First-principles data

N_O-F complex near the a-SiO₂/a-InGaZnO₄ interface, in the amorphous InGaZnO₄, 6.5 Å away from interface 1
functional: DFT-r2SCAN
remark: one site in one model; includes a wider rearrangement of the stack; an unsure charge correction; not checked against measurements
binding energy (positive if bound) relative to a free F atom (charge +4 before and after): 3.62 eV
binding energy (positive if bound) relative to a free F atom (charge +3 before and after): 4.28 eV
binding energy (positive if bound) relative to a free F atom (charge +2 before and after): 3.65 eV